the Zr–Os pair (neutral atoms, isolated) (lowest state identified, atoms colliding head-on, vs. initial relative kinetic energy) was studied in scalar-relativistic CCSD(T) (remark: not checked against measurements; less sure, as one determinant describes the pair poorly), where its distance of closest approach at 1000 eV equals 0.711 Å.
the In–Lu pair (neutral atoms, isolated) (lowest state identified, atoms colliding head-on, vs. initial relative kinetic energy) was studied in scalar-relativistic LDA (remark: not checked against measurements), where its distance of closest approach at 1 eV equals 2.135 Å, its distance of closest approach at 3 eV equals 2.011 Å, its distance of closest approach at 10 eV equals 1.778 Å, its distance of closest approach at 30 eV equals 1.513 Å, its distance of closest approach at 100 eV equals 1.217 Å and its distance of closest approach at 300 eV equals 0.963 Å.
Within scalar-relativistic PBE0, an isolated pair of neutral Na and Xe atoms (lowest electronic state found, head-on collision, by centre-of-mass energy) (remark: not checked against measurements) is found to have a distance of closest approach at 1 eV of 2.450 Å, a distance of closest approach at 3 eV of 2.100 Å, a distance of closest approach at 10 eV of 1.723 Å, a distance of closest approach at 30 eV of 1.366 Å, a distance of closest approach at 100 eV of 1.018 Å and a distance of closest approach at 300 eV of 0.772 Å.
the Mg–Cd pair (neutral atoms, isolated) (lowest state identified, atoms colliding head-on, vs. initial relative kinetic energy) was studied in scalar-relativistic PBE0 (remark: not checked against measurements), where its distance of closest approach at 1 eV equals 2.351 Å, its distance of closest approach at 3 eV equals 2.012 Å, its distance of closest approach at 10 eV equals 1.619 Å, its distance of closest approach at 30 eV equals 1.295 Å, its distance of closest approach at 100 eV equals 1.007 Å and its distance of closest approach at 300 eV equals 0.756 Å.
an isolated pair of neutral Pd and Ta atoms (lowest electronic state found, head-on collision, by centre-of-mass energy) was studied in scalar-relativistic PBE0 (remark: not checked against measurements), where its distance of closest approach at 300 eV equals 0.948 Å, its distance of closest approach at 1000 eV equals 0.721 Å and its distance of closest approach at 3000 eV equals 0.531 Å.
the Sb–I pair (neutral atoms, isolated) (lowest state identified, atoms colliding head-on, vs. initial relative kinetic energy) was studied in scalar-relativistic LDA (remark: not checked against measurements), where its distance of closest approach at 1 eV equals 2.071 Å, its distance of closest approach at 3 eV equals 1.990 Å, its distance of closest approach at 10 eV equals 1.817 Å, its distance of closest approach at 30 eV equals 1.580 Å, its distance of closest approach at 100 eV equals 1.273 Å and its distance of closest approach at 300 eV equals 1.008 Å.
Within scalar-relativistic ωB97M-V, the N–Fe pair (neutral atoms, isolated) (lowest state identified, atoms colliding head-on, vs. initial relative kinetic energy) (remark: not checked against measurements) is found to have a distance of closest approach at 1 eV of 1.251 Å, a distance of closest approach at 3 eV of 1.178 Å, a distance of closest approach at 10 eV of 1.052 Å, a distance of closest approach at 30 eV of 0.892 Å, a distance of closest approach at 100 eV of 0.702 Å and a distance of closest approach at 300 eV of 0.537 Å.
an isolated pair of neutral Si and Ga atoms (lowest electronic state found, head-on collision, by centre-of-mass energy) was studied in scalar-relativistic r²SCAN (remark: not checked against measurements), where its distance of closest approach at 1 eV equals 1.742 Å, its distance of closest approach at 3 eV equals 1.634 Å, its distance of closest approach at 10 eV equals 1.431 Å, its distance of closest approach at 30 eV equals 1.182 Å, its distance of closest approach at 100 eV equals 0.902 Å and its distance of closest approach at 300 eV equals 0.690 Å.
Within scalar-relativistic PBE0, the Mg–Te pair (neutral atoms, isolated) (lowest state identified, atoms colliding head-on, vs. initial relative kinetic energy) (remark: not checked against measurements) is found to have a distance of closest approach at 1000 eV of 0.531 Å.
the K–W pair (neutral atoms, isolated) (lowest state identified, atoms colliding head-on, vs. initial relative kinetic energy) was studied in scalar-relativistic r²SCAN (remark: not checked against measurements; lacks spin-orbit coupling, which matters here), where its distance of closest approach at 1 eV equals 2.217 Å, its distance of closest approach at 3 eV equals 1.973 Å, its distance of closest approach at 10 eV equals 1.663 Å, its distance of closest approach at 30 eV equals 1.380 Å and its distance of closest approach at 100 eV equals 1.084 Å.
Within scalar-relativistic Hartree-Fock, the H–Co pair (neutral atoms, isolated) (lowest state identified, atoms colliding head-on, vs. initial relative kinetic energy) (remark: not checked against measurements) is found to have a distance of closest approach at 3000 eV of 0.0767 Å.
an isolated pair of neutral Co and Sb atoms (lowest electronic state found, head-on collision, by centre-of-mass energy) was studied in scalar-relativistic PBE0 (remark: not checked against measurements), where its distance of closest approach at 1000 eV equals 0.619 Å and its distance of closest approach at 3000 eV equals 0.4458 Å.
an isolated pair of neutral C and Ag atoms (lowest electronic state found, head-on collision, by centre-of-mass energy) was studied in scalar-relativistic MP2 (remark: not checked against measurements), where its distance of closest approach at 1000 eV equals 0.4127 Å and its distance of closest approach at 3000 eV equals 0.2656 Å.
the H–S pair (neutral atoms, isolated) (lowest state identified, atoms colliding head-on, vs. initial relative kinetic energy) was studied in scalar-relativistic r²SCAN (remark: not checked against measurements), where its distance of closest approach at 1000 eV equals 0.1177 Å and its distance of closest approach at 3000 eV equals 0.0543 Å.
Within scalar-relativistic LDA, the Al–Sn pair (neutral atoms, isolated) (lowest state identified, atoms colliding head-on, vs. initial relative kinetic energy) (remark: not checked against measurements) is found to have a distance of closest approach at 1 eV of 1.881 Å, a distance of closest approach at 3 eV of 1.771 Å, a distance of closest approach at 10 eV of 1.560 Å, a distance of closest approach at 30 eV of 1.298 Å, a distance of closest approach at 100 eV of 1.012 Å and a distance of closest approach at 300 eV of 0.780 Å.
Within scalar-relativistic PBE0, the Ti–Cu pair (neutral atoms, isolated) (lowest state identified, atoms colliding head-on, vs. initial relative kinetic energy) (remark: not checked against measurements) is found to have a distance of closest approach at 1 eV of 1.782 Å, a distance of closest approach at 3 eV of 1.640 Å, a distance of closest approach at 10 eV of 1.410 Å, a distance of closest approach at 30 eV of 1.182 Å, a distance of closest approach at 100 eV of 0.932 Å and a distance of closest approach at 300 eV of 0.712 Å.
Within scalar-relativistic LDA, the Al–Sc pair (neutral atoms, isolated) (lowest state identified, atoms colliding head-on, vs. initial relative kinetic energy) (remark: not checked against measurements) is found to have a distance of closest approach at 1000 eV of 0.4254 Å and a distance of closest approach at 3000 eV of 0.2684 Å.
the Ar–Cs pair (neutral atoms, isolated) (lowest state identified, atoms colliding head-on, vs. initial relative kinetic energy) was studied in scalar-relativistic CCSD(T) (remark: not checked against measurements), where its distance of closest approach at 1 eV equals 2.654 Å, its distance of closest approach at 3 eV equals 2.322 Å, its distance of closest approach at 10 eV equals 1.938 Å, its distance of closest approach at 30 eV equals 1.571 Å, its distance of closest approach at 100 eV equals 1.191 Å and its distance of closest approach at 300 eV equals 0.878 Å.
Within scalar-relativistic CCSD(T), the Zr–Pd pair (neutral atoms, isolated) (lowest state identified, atoms colliding head-on, vs. initial relative kinetic energy) (remark: not checked against measurements) is found to have a distance of closest approach at 1000 eV of 0.681 Å and a distance of closest approach at 3000 eV of 0.4812 Å.
the Sc–Br pair (neutral atoms, isolated) (lowest state identified, atoms colliding head-on, vs. initial relative kinetic energy) was studied in scalar-relativistic ωB97M-V (remark: not checked against measurements), where its distance of closest approach at 1000 eV equals 0.543 Å and its distance of closest approach at 3000 eV equals 0.3767 Å.
the Ca–V pair (neutral atoms, isolated) (lowest state identified, atoms colliding head-on, vs. initial relative kinetic energy) was studied in scalar-relativistic MP2 (remark: not checked against measurements), where its distance of closest approach at 30 eV equals 1.206 Å, its distance of closest approach at 100 eV equals 0.928 Å, its distance of closest approach at 300 eV equals 0.704 Å, its distance of closest approach at 1000 eV equals 0.4855 Å and its distance of closest approach at 3000 eV equals 0.3243 Å.
the As–Y pair (neutral atoms, isolated) (lowest state identified, atoms colliding head-on, vs. initial relative kinetic energy) was studied in scalar-relativistic CCSD(T) (remark: not checked against measurements), where its distance of closest approach at 3000 eV equals 0.4369 Å.
the O–Ne pair (neutral atoms, isolated) (lowest state identified, atoms colliding head-on, vs. initial relative kinetic energy) was studied in scalar-relativistic MP2 (remark: not checked against measurements), where its distance of closest approach at 1 eV equals 1.782 Å, its distance of closest approach at 3 eV equals 1.527 Å, its distance of closest approach at 10 eV equals 1.083 Å, its distance of closest approach at 30 eV equals 0.843 Å, its distance of closest approach at 100 eV equals 0.628 Å and its distance of closest approach at 300 eV equals 0.4515 Å.
Within scalar-relativistic LDA, an isolated pair of neutral Ne and Sr atoms (lowest electronic state found, head-on collision, by centre-of-mass energy) (remark: not checked against measurements) is found to have a distance of closest approach at 1000 eV of 0.460 Å and a distance of closest approach at 3000 eV of 0.3006 Å.
the Zn–Cs pair (neutral atoms, isolated) (lowest state identified, atoms colliding head-on, vs. initial relative kinetic energy) was studied in scalar-relativistic ωB97M-V (remark: not checked against measurements), where its distance of closest approach at 1 eV equals 2.741 Å, its distance of closest approach at 3 eV equals 2.253 Å, its distance of closest approach at 10 eV equals 1.800 Å, its distance of closest approach at 30 eV equals 1.459 Å, its distance of closest approach at 100 eV equals 1.136 Å and its distance of closest approach at 300 eV equals 0.890 Å.
the Mn–Ag pair (neutral atoms, isolated) (lowest state identified, atoms colliding head-on, vs. initial relative kinetic energy) was studied in scalar-relativistic PBE0 (remark: not checked against measurements), where its distance of closest approach at 1000 eV equals 0.604 Å and its distance of closest approach at 3000 eV equals 0.4255 Å.
the Te–Lu pair (neutral atoms, isolated) (lowest state identified, atoms colliding head-on, vs. initial relative kinetic energy) was studied in scalar-relativistic MP2 (remark: not checked against measurements), where its distance of closest approach at 1 eV equals 2.002 Å, its distance of closest approach at 3 eV equals 1.930 Å, its distance of closest approach at 10 eV equals 1.770 Å, its distance of closest approach at 30 eV equals 1.542 Å, its distance of closest approach at 100 eV equals 1.247 Å and its distance of closest approach at 300 eV equals 0.984 Å.
the Ga–Se pair (neutral atoms, isolated) (lowest state identified, atoms colliding head-on, vs. initial relative kinetic energy) was studied in scalar-relativistic LDA (remark: not checked against measurements), where its distance of closest approach at 1 eV equals 1.644 Å, its distance of closest approach at 3 eV equals 1.585 Å, its distance of closest approach at 10 eV equals 1.452 Å, its distance of closest approach at 30 eV equals 1.260 Å, its distance of closest approach at 100 eV equals 1.011 Å and its distance of closest approach at 300 eV equals 0.801 Å.
Within scalar-relativistic r²SCAN, the Na–Ni pair (neutral atoms, isolated) (lowest state identified, atoms colliding head-on, vs. initial relative kinetic energy) (remark: not checked against measurements) is found to have a distance of closest approach at 1 eV of 1.748 Å, a distance of closest approach at 3 eV of 1.570 Å, a distance of closest approach at 10 eV of 1.313 Å, a distance of closest approach at 30 eV of 1.089 Å, a distance of closest approach at 100 eV of 0.850 Å and a distance of closest approach at 300 eV of 0.624 Å.
Within scalar-relativistic r²SCAN, the C–Kr pair (neutral atoms, isolated) (lowest state identified, atoms colliding head-on, vs. initial relative kinetic energy) (remark: not checked against measurements) is found to have a distance of closest approach at 1 eV of 1.792 Å, a distance of closest approach at 3 eV of 1.573 Å, a distance of closest approach at 10 eV of 1.315 Å, a distance of closest approach at 30 eV of 1.083 Å, a distance of closest approach at 100 eV of 0.829 Å and a distance of closest approach at 300 eV of 0.592 Å.
the Al–Ni pair (neutral atoms, isolated) (lowest state identified, atoms colliding head-on, vs. initial relative kinetic energy) was studied in scalar-relativistic PBE0 (remark: not checked against measurements), where its distance of closest approach at 1000 eV equals 0.4466 Å and its distance of closest approach at 3000 eV equals 0.2958 Å.
an isolated pair of neutral Si and Ru atoms (lowest electronic state found, head-on collision, by centre-of-mass energy) was studied in scalar-relativistic Hartree-Fock (remark: not checked against measurements), where its distance of closest approach at 1 eV equals 1.839 Å, its distance of closest approach at 3 eV equals 1.710 Å, its distance of closest approach at 10 eV equals 1.489 Å, its distance of closest approach at 30 eV equals 1.266 Å, its distance of closest approach at 100 eV equals 1.005 Å and its distance of closest approach at 300 eV equals 0.765 Å.